DFT results

| Compound | Symmetry | Case | Functional | Remark | EA [eV] |
|---|---|---|---|---|---|
| KCO2H(100) surface | #63 | 8.8 Å thick film | HSE06 hybrid DFT | - | 1.56 |
| In2ZrCl6(001) surface | #12 | 22.9 Å thick film | SOGGA | doubtful: the cell may not be fully relaxed | 4.16 |
| CsLuTe2 | P63/mmc | (11-20) surface, 4.4 Å film | r2SCAN meta-GGA | - | 2.40 |
| K2CdCl4(100) surface | #12 | 22.9 Å thick film | r2SCAN meta-GGA | - | 2.05 |
| Ca5Se4Te | I4/m | (001) surface, 9.0 Å film | HSE12+SOC | - | 2.02 |
| Hf3SnS8 | P2/m | sheet, 2 layers | r2SCAN+D3(BJ) | - | 5.64 |
| strontium dithionate | - | Cl substitutional on S (Cl_S) in a sheet, with 12.5% chlorine | r2SCAN meta-GGA | - | 4.70 |
| Cd4SSe2Te(100) surface | #121 | 6.1 Å thick film | HSE06 hybrid DFT | - | 3.48 |
| Cs3BP2(110) surface | #15 | 6.6 Å thick film | r2SCAN meta-GGA | - | 0.88 |
| LuCoH3 | Cmcm | (100) surface, 7.1 Å film | r2SCAN+rVV10 | - | 3.07 |
| IrPTe(001) surface | #61 | 12.2 Å thick film | GGA-PBEsol | - | 4.45 |
| Pb2CdSTe2 | P-3m1 | (11-20) surface, 8.7 Å film | GGA-PBEsol | - | 3.95 |
| HfZrS2Se2 | Cm | sheet, 3 layers | rVV10 | - | 5.26 |
| Fr2VOF5(100) surface | #107 | 6.3 Å thick film | HISS+SOC | - | 3.59 |
| CaLa2ZrO6(11-20) surface | #148 | 6.0 Å thick film | r2SCAN meta-GGA | - | 1.59 |
| In2Te5(II) | C2/c | sheet, 3 layers | vdW-DF-cx | - | 4.35 |